First-principles data

When Hf2Ta3NbC6 [Pm] (-3% biaxial strain in the (001) plane) is calculated with MACE-MPA-0 (machine-learned potential), the energy relative to the unstrained structure is 45.78 meV atom⁻¹ and the mean in-plane normal stress in the tension-positive convention is -22.05 GPa.

When Ga3AlAs4 [P-4m2] is calculated with PBEsol, the lowest zone-center optical phonon frequency (negative if imaginary) is 67.69 cm⁻¹.

We ran PBE+D3(BJ) on HfSnP2I2 [Pm] (-1% biaxial strain in the (100) plane) and found that its near-Fermi-level density of states (DOS, window half-width ≈ 0.2 eV) is 0.324 states/eV per atom, its energy relative to the unstrained structure is 1.364 meV atom⁻¹ and its mean in-plane normal stress in the tension-positive convention is -0.775 GPa.

We ran revPBE on Y3TaO7 [Cmcm] (+2% biaxial strain in the (001) plane) and found that its calculated smallest valence-to-conduction band gap at the same k-point is 3.554 eV.

When lithium metasilicate [Cmc21] is calculated with PBE, the harmonic average of the effective mass of holes over crystal directions is 2.402 m0.

We ran r2SCAN on RuPdGe2 [Pmn21] and found that its mean atomic volume is 15.3 Å^3/atom.

When Re2SSe2Te [P3m1] is calculated with PBEsol, the total magnetic moment per atom is 0.06 μB/atom.

When In6GaP5As2 [I4mm] is calculated with PET-OMat-S (machine-learned potential), the ΔEf is 0.00 eV/atom.

When Ga6AlP3As4 [R3m] is calculated with SevenNet-l3i5 (machine-learned potential), the single-crystal elastic constant C44 is 29.05 GPa.

We ran rev-vdW-DF2 on As2FeAlO6 [Pmm2] and found that its mean atomic volume is 11.6 Å^3/atom.

When a freestanding sheet of Bi2Ga4Se6Te3 (on the lattice of Bi2Sb4Se6Te3) is calculated with PBE, the average nearest-neighbor distance is 2.664 Å, the thickness between the outermost atoms is 7.040 Å and the average nearest-neighbor distance at the 6-coordinate Ga site is 2.893 Å.

When Ca4Fe9O17 [C2] is calculated with PBE+U, the maximum site-projected spin moment is 4.290 μ_B.